Simulation summary

Within RPA@PBEsol//r²SCAN+rVV10, aniline adsorbed on hydroxylated monoclinic HfO2(-111), with 2.3 terminal OH, 2.3 bridging OH and 2.3 H2O per nm² (coverage 0.76 per nm², intact) (remark: not checked against measurements) is found to have an E_slab+ads − E_slab − E_ads,free of -1.17 eV.
Within ωB97M-V//r²SCAN+rVV10, Ga(NMe2)3 adsorbed on α-cristobalite SiO2(101) with 4.9 single silanols per nm² (adsorbed without dissociation, 0.61/nm²) (remark: the same calculation in r2SCAN+rVV10 missed its lab check; counts from the monomer, though the vapour can be largely dimers; at best metastable, as a reacted form is lower in r2SCAN+rVV10) is found to have an E_slab+ads − E_slab − E_ads,free of -1.30 eV.
Within RPA@PBEsol//r²SCAN+rVV10, AlCl3 on OH/H-terminated Ge(100)-(2×1), one of each per dimer, with the OH groups all on one side of the dimer row (adsorbed without dissociation, 0.78/nm²) (remark: not checked against measurements; counts from the monomer, though the vapour can be largely dimers) is found to have an E_slab+ads − E_slab − E_ads,free of -2.19 eV.
O2 adsorbed on Hf/N-terminated HfN(100) was studied in r²SCAN+rVV10//rev-vdW-DF2 (remark: the same calculation in rev-vdW-DF2 missed its lab check; the program warned about an electronic state), where its chemisorption or physisorption energy (negative if bound) equals -4.48 eV and its E_form using H2O gas and H2 gas as references equals 0.49 eV.
BuSH adsorbed on Si(100)-(2×1), with one OH and one H on each dimer, and every OH on the same side of the row (adsorbed without dissociation, 0.85/nm²) was studied in RPBE-D3//r²SCAN+rVV10 (remark: not checked against measurements), where its E_slab+ads − E_slab − E_ads,free equals -0.62 eV.
Within r²SCAN+rVV10, BMe3 adsorbed on bare Ru(0001) (adsorbed without dissociation, 0.99/nm²) (remark: this method missed its lab check) is found to have an E_slab+ads − E_slab − E_ads,free of -1.37 eV.
EtOH adsorbed on fluorinated α-Al2O3(0001), with 15.3 bridging F per nm² (adsorbed without dissociation, 0.73/nm²) was studied in ωB97M-V//r²SCAN+rVV10 (remark: not checked against measurements), where its E_slab+ads − E_slab − E_ads,free equals -0.29 eV.
Within r²SCAN+rVV10, (3-dimethylaminopropyl)dimethylindium adsorbed on hydroxylated β-Ga2O3(010), with 5.8 terminal OH and 5.8 bridging OH per nm² (adsorbed without dissociation, 0.73/nm²) (remark: not checked against measurements; partly dissociated, with a bond stretched by over 18%; a bond of the surface opens) is found to have an E_slab+ads − E_slab − E_ads,free of -1.63 eV.